Calculated properties

Nb$_{3}$Se (Pm$\bar{3}$n) / HSE / E$_{f}$ -0.28 eV/atom
ClCs$_{2}$I$_{3}$Mg (Immm) / PET-OMat-S (machine-learned potential) / G$_{VRH}$ 5.83 GPa / polycrystalline Young's modulus (Hill) 15.17 GPa / VRH Poisson's ratio 0.300 / speed of sound (longitudinal, polycrystalline) 2.295 km s⁻¹ / polycrystalline shear wave velocity 1.227 km s⁻¹ / elastic Debye temperature θ$_{D}$ 116.3 K